HSE gives C on O's site next to La on Zr's site in monoclinic ZrO2 (space group P21/c) (charge 0, spin 1/2, on the O site with 4 Zr at a mean 2.21 Å, about C1 symmetry, nucleus: Zr with 6 O at 2.02 to 2.39 Å and 1 C at 2.15 Å, 2.15 Å from the atom with the most spin) a ⁹¹Zr nuclear quadrupole coupling constant (NQCC) of -59.7 MHz, an asymmetry parameter of the electric-field-gradient (EFG) tensor of 0.17, a net spin within the atom's Voronoi cell of 0.008 electrons, a PAW-sphere s spin population of the atom of -0.001 electrons, a d contribution to the site's PAW-sphere spin magnetisation of 0.003 electrons and a f-projected spin magnetization within the atom's PAW sphere of 0.001 electrons.

LAK on r2SCAN geometries gives a Ga atom (bonded to 5 O; 3.44 Å from the defect) at an O vacancy holding one H (charge -1; as H on metal; the missing O was bonded to 1 In, 2 Ga and 1 Zn; nearest metals Ga at 1.5 Å, Zn at 1.7 Å, In at 2.4 Å, Ga at 2.5 Å and Ga at 2.9 Å) in amorphous InGaZnO4 (a-InGaZnO4) (remark: such values missed their lab check; a learned potential made the glass; it may ionize in a larger cell; metals trap two of the electrons, and in HSE06 such forms are almost never as stable as charge +1; the sign means little, as η is near 1) a ⁷¹Ga quadrupole coupling constant (C_Q) of -14.7 MHz.

RPBE at r2SCAN's lattice gives S on O's site in alpha-quartz SiO2 (space group P3221) (charge 0, C1 symmetry, atom: the defect's S, with 2 Si as neighbours) an ω_E (stiffest axis, all other atoms clamped) of 478 1/cm.

r2SCAN molecular dynamics gives one impact of a neutral 25 eV He atom on reconstructed β-Si3N4(0001) surface, free of adsorbates (incident along the normal, on a line that passes 1.78 Å from N 0.8 Å below the top and 0.46 Å from Si 1.9 Å below the top, slab at 0 K, depths below the host's highest atom, negative above it) (remark: the pseudopotentials make the closest collision's repulsion too low; one trajectory, not a mean) a nearest-neighbor distance of the projectile at t = 0.4 fs of 2.83 Å, a nearest-neighbor distance of the projectile at t = 2.2 fs of 2.36 Å, a nearest-neighbor distance of the projectile at t = 4.1 fs of 2.00 Å, a nearest-neighbor distance of the projectile at t = 6 fs of 1.43 Å, a nearest-neighbor distance of the projectile at t = 8.4 fs of 0.90 Å and a nearest-neighbor distance of the projectile at t = 8.9 fs of 0.89 Å.